With DFT (r2SCAN), we obtain for NbMo in Cmmm an average atomic basin volume of niobium from Bader analysis of 15.6 Å^3 and an average atomic basin volume of molybdenum from Bader analysis of 17.8 Å^3.